compound, system, theory, remark, minimum energy thermochemically required for the reaction at 0 K [eV]
gas-phase ion-pair formation e⁻ + Rh(hfac)(CO) → Rh(CO)⁺ + hfac⁻ + e⁻, hfac: hexafluoroacetylacetonato, B2GP-PLYP-D3(BJ)//ωB97X-D3(BJ), not checked against measurements, 7.58
dissociative attachment process e + BOI → O⁻ + BI in the gas phase, -, r²SCAN-D4//ωB97X-D3(BJ), not checked against measurements, 7.14
the gas-phase dissociative electron attachment e⁻ + BFCl2 → BCl2⁻ + F, -, PBE0-D3(BJ)//ωB97X-D3(BJ), not checked against measurements, 5.74
dissociative attachment process e + ZrFCl → F⁻ + ZrCl in the gas phase, -, ωB97M-V//ωB97X-D3(BJ), not checked against measurements; a ground state's spin is unsure, 3.50
formation of the PtI3⁺/I⁻ ion pair (cation rearranged) in electron collisions with free PtI4 molecules, -, r²SCAN-D4//ωB97X-D3(BJ), not checked against measurements; a ground state's spin is unsure, 7.09
the gas-phase dissociative ionization e⁻ + MnBr(CO)3 → Mn(CO)3⁺ + Br + 2 e⁻, -, B2GP-PLYP-D3(BJ)//ωB97X-D3(BJ), not checked against measurements, 10.85
formation of the SbH(SH)⁺/H⁻ ion pair in electron collisions with free SbH2(SH) molecules, -, PBE0-D3(BJ)//ωB97X-D3(BJ), not checked against measurements, 9.80
formation of the BH2(OH2)⁺/H⁻ ion pair in electron collisions with free BH3(OH2) molecules, -, B2GP-PLYP-D3(BJ)//ωB97X-D3(BJ), not checked against measurements, 9.34
gas-phase dissociative ionization e⁻ + SiH2Me → SiHMe + H⁺ + 2 e⁻, -, CCSD(T)//ωB97X-D3(BJ), not checked against measurements, 16.46
gas-phase dissociative ionization e⁻ + TaCl2(NMe2) → TaCl2⁺ + NMe2 + 2 e⁻, -, ωB97M-V//ωB97X-D3(BJ), not checked against measurements; a ground state's spin is unsure; spin-contaminated, 11.82
gas-phase EI fragmentation TiH2Cl + e⁻ → [TiH2]⁺ (rearrangement ion) + Cl + 2e⁻, -, PBE0-D3(BJ)//ωB97X-D3(BJ), not checked against measurements, 11.50
gas-phase dissociative ionization e⁻ + Zr(OEt) → Zr⁺ + OEt + 2 e⁻, -, CCSD(T)//ωB97X-D3(BJ), not checked against measurements; an atom's spin-orbit lowering may be too small; a structure keeps a stray imaginary mode, 11.58
SO2⁻ formation by electron attachment to gas-phase HSO2 with loss of a neutral hydrogen atom, -, ωB97M-V//ωB97X-D3(BJ), not checked against measurements, -0.45
gas-phase dissociative ionization e⁻ + Mg(OMe) → Mg + OCH3⁺ (rearranged) + 2 e⁻, -, B2GP-PLYP-D3(BJ)//ωB97X-D3(BJ), not checked against measurements, 9.72
free-electron capture by gas-phase C2H6 with loss of neutral CH3 to form CH3⁻, parent molecule: ethane, r²SCAN-D4//ωB97X-D3(BJ), not checked against measurements, 3.58
gas-phase electron-impact dissociative ionization e + SnH2I → SnHI⁺ + H + 2e, -, B2GP-PLYP-D3(BJ)//ωB97X-D3(BJ), not checked against measurements, 10.14
the gas-phase dissociative electron attachment e⁻ + Pt(O2CH)2 → Pt(O2CH) + O2CH⁻, -, PBE0-D3(BJ)//ωB97X-D3(BJ), not checked against measurements, 1.24
the gas-phase dissociative electron attachment e⁻ + InMe2(SiMe3) → InMe(SiMe3) + CH3⁻, -, ωB97M-V//ωB97X-D3(BJ), not checked against measurements, 2.64
the gas-phase ion-pair formation e⁻ + HfCl3(NEtMe) → HfCl3⁻ + NEtMe⁺ (rearranged) + e⁻, -, B2GP-PLYP-D3(BJ)//ωB97X-D3(BJ), not checked against measurements, 8.20
the gas-phase dissociative ionization e⁻ + AlMe2(NHtBu) → AlMe(NHtBu) + CH3⁺ + 2 e⁻, -, PBE0-D3(BJ)//ωB97X-D3(BJ), not checked against measurements, 13.37
the gas-phase ion-pair formation e⁻ + VOBr3 → VBr3⁺ + O⁻ + e⁻, -, PBE0-D3(BJ)//ωB97X-D3(BJ), not checked against measurements, 12.82
gas-phase dissociative electron attachment e⁻ + V(OMe)2 → V(OMe)⁻ + OCH3, -, r²SCAN-D4//ωB97X-D3(BJ), not checked against measurements, 4.16
the gas-phase ion-pair formation e⁻ + IrBr3 → IrBr2⁺ + Br⁻ + e⁻, -, PBE0-D3(BJ)//ωB97X-D3(BJ), not checked against measurements; a ground state's spin is unsure, 8.34
formation of the SnBr2⁺/I⁻ ion pair in electron collisions with free SnBr2I molecules, -, r²SCAN-D4//ωB97X-D3(BJ), not checked against measurements, 7.39